1. amorphous In-Ga-Zn-O (In:Ga:Zn = 3:2:1), Ga atom (bonded to 4 O at 1.81 to 1.86 Å), defect-free, quenched sample 3: LAK on r²SCAN geometries (remark: such values missed their lab check; a learned potential made the glass) quadrupole coupling C_Q of ⁷¹Ga -12.3 MHz
2. amorphous In-Ga-Zn oxide (In:Ga:Zn = 1:4:1), Ga atom (bonded to 6 O at 1.96 to 2.07 Å), defect-free, quenched sample 5: r²SCAN with semicore states (remark: such values missed their lab check; a learned potential made the glass; the sign means little, as η is near 1) quadrupole coupling C_Q of ⁷¹Ga 8.4 MHz
3. a-InGaO (In:Ga = 1:1), Ga atom (bonded to 4 O; 3.90 Å from the defect) at an O vacancy holding one H (charge +1; as H on metal; the missing O was bonded to 1 In and 2 Ga; nearest metals Ga at 1.6 Å, In at 2.1 Å, Ga at 2.1 Å, In at 3.5 Å and Ga at 3.7 Å): LAK on r²SCAN geometries (remark: such values missed their lab check; a learned potential made the glass) quadrupole coupling C_Q of ⁷¹Ga -12.4 MHz
4. amorphous In-Ga-Zn-O (In:Ga:Zn = 1:2:1), Ga atom (with a share of the trapped electrons; neighbours O at 1.84, 1.85 and 2.04 Å; nearest metal In at 2.71 Å; 2.52 Å from the defect) at interstitial H (charge -1; as a hydroxyl; nearest metals Ga at 2.4 Å, Ga at 2.5 Å, In at 3.1 Å, Ga at 3.3 Å and Ga at 3.3 Å): HSE06 on r²SCAN geometries (remark: such values missed their lab check; a learned potential made the glass; metals trap two of the electrons, and in HSE06 such forms are almost never as stable as charge +1; includes a lasting rearrangement of the glass) quadrupole coupling C_Q of ⁷¹Ga 28.1 MHz, field-gradient asymmetry η 0.55
5. amorphous In-Ga-Zn-O (In:Ga:Zn = 1:3:6), Ga atom (bonded to 4 O; 3.74 Å from the defect) at an O vacancy (charge +2; the missing O was bonded to 2 Ga and 1 Zn; nearest metals Ga at 2.0 Å, Zn at 2.5 Å, Zn at 3.1 Å, Ga at 3.2 Å and Zn at 3.4 Å): LAK on r²SCAN geometries (remark: such values missed their lab check; a learned potential made the glass; includes a lasting rearrangement of the glass) quadrupole coupling C_Q of ⁷¹Ga -13.4 MHz
6. a-InGaO (In:Ga = 1:5), Ga atom (with a share of the trapped electrons; neighbours O at 1.89, 1.92 and 2.09 Å; nearest metal In at 2.66 Å; 2.71 Å from the defect) at interstitial H (charge -1; as a hydroxyl; nearest metals Ga at 2.5 Å, In at 2.7 Å, Ga at 2.7 Å, Ga at 2.9 Å and Ga at 2.9 Å): DFT (r2SCAN) (remark: such values missed their lab check; a learned potential made the glass; metals trap two of the electrons, and in HSE06 such forms are almost never as stable as charge +1) quadrupole coupling C_Q of ⁷¹Ga 19.3 MHz, field-gradient asymmetry η 0.47
7. amorphous-phase Ga$_2$O$_3$, Ga atom (bonded to 4 O; 4.00 Å from the defect) at interstitial H (charge +1; as a hydroxyl; nearest metals Ga at 2.3 Å, Ga at 2.3 Å, Ga at 2.5 Å, Ga at 2.5 Å and Ga at 3.1 Å): HSE06 on r²SCAN geometries (remark: such values missed their lab check; a learned potential made the glass; the sign means little, as η is near 1) quadrupole coupling C_Q of ⁷¹Ga -14.3 MHz
8. a-GaZnO (Ga:Zn = 2:1), Ga atom (bonded to 4 O; 3.26 Å from the defect) at an O vacancy holding one H (charge -1; as H on metal; the missing O was bonded to 2 Ga and 1 Zn; nearest metals Ga at 1.8 Å, Ga at 1.9 Å, Ga at 3.1 Å, Ga at 3.1 Å and Zn at 3.3 Å): LAK on r²SCAN geometries (remark: such values missed their lab check; a learned potential made the glass; metals trap two of the electrons; the sign means little, as η is near 1) quadrupole coupling C_Q of ⁷¹Ga 10.6 MHz